Simulation summary

DFT-PBEsol gives tetragonal KCuC$_2$ (P4/mmm, no. 123) a bulk modulus K of 36 GPa.
DFT (LDA) predicts that triclinic Pt$_2$S$_2$SeTe (P1, no. 1) (P1 order with 58% unlike pairs) has a calculated energy band gap of 0.00 eV.
MACE-MPA-0 (machine-learned potential) predicts that monoclinic PbGeSi$_4$N$_8$ (Pm, no. 6) has an atomic volume of 12.0 Å3/atom.
DFT-PBEsol predicts that tetragonal Hf$_2$Ir$_2$Co$_2$InGa (P$\bar{4}$m2, no. 115) (P-4m2 order with 33% unlike pairs) has an atomic volume of 15.3 Å3/atom.
DFT-HSE06 gives MgBi2O4 (C2/m) a calculated direct band gap of 3.309 eV.
PET-OMAD-S (machine-learned potential) predicts that wurtzite-derived Zn$_2$PN$_3$ (+2% biaxial strain in the (001) plane) has a strain energy per atom of 9.569 meV/atom and an average in-plane stress (σ$_{xx}$ + σ$_{yy}$)/2 (tensile > 0) of 7.117 GPa.
DFT-PBEsol predicts that rhombohedral IrCo$_3$Ag (R3m, no. 160) has a spin polarization around the Fermi energy of -33.47 % and a largest single-site spin moment (m$_{max}$) of 1.681 Bohr magnetons.
DFT-HSE06 gives monoclinic Sc$_4$ZrS (C2/c, no. 15) a density of states N(E) averaged over approximately E$_F$ ± 0.4 eV of 0.667 states/eV per atom.
HSE03 predicts that SrSn2Se3 (Immm) (-2.4% uniaxial strain along [010]) has a calculated direct band gap of 0.878 eV.
WC predicts that trigonal Hf$_3$Ta$_2$WN$_6$ (P3m1, no. 156) (+3% uniaxial strain along [11-20]) has a density of states N(E) averaged over approximately E$_F$ ± 0.4 eV of 0.340 states/eV per atom.
DFT-PBEsol predicts that rhombohedral PbTl$_2$MoWO$_8$ (R3m, no. 160) has a heat of formation of -1.71 eV per atom.
DFT-HSE06 gives orthorhombic Bi$_2$SeO$_6$ (Cmce, no. 64) a calculated direct band gap of 1.897 eV and a median of the optical transition energies of 7.661 eV.
DFT-PBEsol predicts that tetragonal KRbCu$_2$C$_4$ (P4/mmm, no. 123) has a photon energy at which the absorption coefficient reaches 10 μm⁻¹ of 2.062 eV, a reflectance (589 nm) of 23.29 %, a real refractive index (589 nm) of 2.728, an absorption index k at 589 nm of 0.572, a real refractive index (193 nm) of 1.643 and an absorption index k at 193 nm of 0.476.
rev-vdW-DF2 gives trigonal Ge$_2$Sb$_2$Se$_5$ (P$\bar{3}$m1, no. 164) (-0.5% uniaxial strain along [1-100]) an average strain perpendicular to the loading direction of 0.160 %.
PET-OMat-S (machine-learned potential) gives hexagonal Zr$_3$Co$_2$Ga$_3$ (P$\bar{6}$2m, no. 189) an atomic volume of 16.9 Å3/atom.
DFT (LDA) gives B2 NiGa (Pm-3m) a calculated energy band gap of 0.00 eV.